* Nb3V2Mo3 in Immm: r2SCAN mean net atomic charge of Nb from Bader analysis 0.45 e, mean net atomic charge of V from Bader analysis 0.39 e, mean net atomic charge of Mo from Bader analysis -0.70 e
* LaNi2Pt3 in #191: r2SCAN mean net atomic charge of La from Bader analysis 1.71 e, mean net atomic charge of Ni from Bader analysis 0.12 e, mean net atomic charge of Pt from Bader analysis -0.65 e
* ZrNb(PO4)3 in #161: r2SCAN mean net atomic charge of Zr from Bader analysis 2.84 e, mean net atomic charge of Nb from Bader analysis 3.03 e, mean net atomic charge of P from Bader analysis 3.92 e, mean net atomic charge of O from Bader analysis -1.47 e
* Hf2TiPd9 in P4/mmm: r2SCAN mean net atomic charge of Hf from Bader analysis 1.85 e, mean net atomic charge of Ti from Bader analysis 1.56 e, mean net atomic charge of Pd from Bader analysis -0.58 e
* calcium tungstate (CaWO4) in #36: r2SCAN mean net atomic charge of Ca from Bader analysis 1.65 e, mean net atomic charge of W from Bader analysis 3.17 e, mean net atomic charge of O from Bader analysis -1.21 e
* CaZn3 in #62: r2SCAN mean net atomic charge of Ca from Bader analysis 1.35 e, mean net atomic charge of Zn from Bader analysis -0.45 e
* RuSbO4 in P21/c: r2SCAN mean net atomic charge of Ru from Bader analysis 1.64 e, mean net atomic charge of Sb from Bader analysis 3.02 e, mean net atomic charge of O from Bader analysis -1.17 e
* niobium dioxide bromide (NbO2Br) in #62: r²SCAN+rVV10 mean net atomic charge of Nb from Bader analysis 2.76 e, mean net atomic charge of O from Bader analysis -1.13 e, mean net atomic charge of Br from Bader analysis -0.51 e
* BaCuAlGe2 in #119: r2SCAN mean net atomic charge of Ba from Bader analysis 1.20 e, mean net atomic charge of Cu from Bader analysis -0.14 e, mean net atomic charge of Al from Bader analysis 1.54 e, mean net atomic charge of Ge from Bader analysis -1.30 e
* PbSnF6 in #148: r2SCAN mean net atomic charge of Pb from Bader analysis 1.70 e, mean net atomic charge of Sn from Bader analysis 2.84 e, mean net atomic charge of F from Bader analysis -0.76 e
* Sr3VO6 in #36: r2SCAN mean net atomic charge of Sr from Bader analysis 1.62 e, mean net atomic charge of V from Bader analysis 2.22 e, mean net atomic charge of O from Bader analysis -1.18 e
* Co3CrN4 in #121: r2SCAN mean net atomic charge of Co from Bader analysis 1.10 e, mean net atomic charge of Cr from Bader analysis 1.66 e, mean net atomic charge of N from Bader analysis -1.24 e
* LaRhIrGe2 in #119: r2SCAN mean net atomic charge of La from Bader analysis 1.58 e, mean net atomic charge of Rh from Bader analysis -0.56 e, mean net atomic charge of Ir from Bader analysis -0.96 e, mean net atomic charge of Ge from Bader analysis -0.03 e
* A15 V3Ge: r2SCAN mean net atomic charge of V from Bader analysis 0.47 e, mean net atomic charge of Ge from Bader analysis -1.41 e
* C16H6S6 in #15: r²SCAN+rVV10 mean net atomic charge of C from Bader analysis -0.13 e, mean net atomic charge of H from Bader analysis 0.08 e, mean net atomic charge of S from Bader analysis 0.28 e
* Fe6O7F5 in #5: r²SCAN+U mean net atomic charge of Fe from Bader analysis 1.99 e, mean net atomic charge of O from Bader analysis -1.15 e, mean net atomic charge of F from Bader analysis -0.78 e
* LiTl2UCl6 in P21/c: r²SCAN+U mean net atomic charge of Li from Bader analysis 0.92 e, mean net atomic charge of Tl from Bader analysis 0.77 e, mean net atomic charge of U from Bader analysis 2.12 e, mean net atomic charge of Cl from Bader analysis -0.77 e
* Mg8Ir2Bi3 in #65: r2SCAN mean net atomic charge of Mg from Bader analysis 1.50 e, mean net atomic charge of Ir from Bader analysis -3.82 e, mean net atomic charge of Bi from Bader analysis -1.44 e
* Ti5PtZn2 in I4/mmm: r2SCAN mean net atomic charge of Ti from Bader analysis 0.91 e, mean net atomic charge of Pt from Bader analysis -2.60 e, mean net atomic charge of Zn from Bader analysis -0.99 e
* NiPt in #2: r2SCAN mean net atomic charge of Ni from Bader analysis 0.38 e, mean net atomic charge of Pt from Bader analysis -0.38 e
* TiNb5 in Cmmm: r2SCAN mean net atomic charge of Ti from Bader analysis 0.89 e, mean net atomic charge of Nb from Bader analysis -0.18 e
* HfTi2Au6 in C2/m: r2SCAN mean net atomic charge of Hf from Bader analysis 1.90 e, mean net atomic charge of Ti from Bader analysis 1.53 e, mean net atomic charge of Au from Bader analysis -0.83 e
* C19H20O in #36: r²SCAN+rVV10 mean net atomic charge of C from Bader analysis 0.03 e, mean net atomic charge of H from Bader analysis 0.03 e, mean net atomic charge of O from Bader analysis -1.20 e
* KNaIn2Br6 in R3: r²SCAN+rVV10 mean net atomic charge of K from Bader analysis 0.85 e, mean net atomic charge of Na from Bader analysis 0.89 e, mean net atomic charge of In from Bader analysis 1.14 e, mean net atomic charge of Br from Bader analysis -0.67 e